First-principles data

formula; symmetry; theory; remark; threshold energy for direct absorption of 1 per micrometer [eV]; calculated absorption onset relative to the band gap [eV]; threshold energy for direct absorption of 10 per micrometer [eV]; α at 589 nm (direct transitions only) [per μm]; limiting efficiency of a 0.5-micrometre-thick solar cell based on the direct absorption spectrum [%]
MgLi2Br4; Cmmm; r²SCAN shifted to the HSE06 gap; -; 5.83; 0.03; 6.75; 0.00; 0.0
AuK5Br4; C2/m; r²SCAN+rVV10 shifted to the HSE06 gap; -; 4.00; 0.00; 4.00; 0.00; 0.0
Bi2B8O15; P21; r²SCAN shifted to the HSE06 gap + spin-orbit coupling; -; 5.39; 0.18; 5.50; 0.00; 0.0
Ga2PbSe2S2; Cccm; r²SCAN+rVV10 shifted to the HSE06 gap; -; 3.14; 0.26; 3.38; 0.00; 2.9
CeK2CsF6; R3; r²SCAN+U shifted to the HSE06 gap; -; 5.40; 1.60; 9.12; 0.00; 0.0
Ag2VO2(PO4); C2/m; r²SCAN shifted to the HSE06 gap; -; 3.45; 0.19; 3.74; 0.00; 1.6
ZnCs2O2; P2_1/c; r²SCAN shifted to the HSE06 gap; -; 3.31; 0.18; 4.51; 0.00; 2.1
Tm3DyLi4S8; R-3m; r²SCAN shifted to the HSE06 gap; 4f levels left out; 3.97; 1.05; 4.03; 0.00; 0.1
Na2VBr2Cl2; Cmmm; r²SCAN+U+rVV10 shifted to the HSE06 gap; -; 4.67; 0.34; 5.75; 0.00; 0.0
Ga2Ca2O5; Ima2; r²SCAN shifted to the HSE06 gap; -; 4.75; 0.72; 5.49; 0.00; 0.0
cesium hydroxide; P2_1/m; r²SCAN+rVV10 shifted to the HSE06 gap; -; 5.37; 0.25; 6.19; 0.00; 0.0
MnBaSe2; P2_1/c; r²SCAN+rVV10 shifted to the HSE06 gap; -; 3.12; 0.28; 3.53; 0.00; 3.2
RhZnRbF6; Imma; r²SCAN shifted to the HSE06 gap; -; 3.91; 0.24; 4.28; 0.00; 0.1
potassium magnesium chloride; P4/mbm; r²SCAN shifted to the HSE06 gap; -; 6.34; 0.34; 7.37; 0.00; 0.0
BaMnS2O8; R-3; r²SCAN+U shifted to the HSE06 gap; -; 7.41; 1.10; 8.07; 0.00; 0.0
protoenstatite (magnesium metasilicate); -; r²SCAN shifted to the HSE06 gap; -; 7.16; 0.52; 8.21; 0.00; 0.0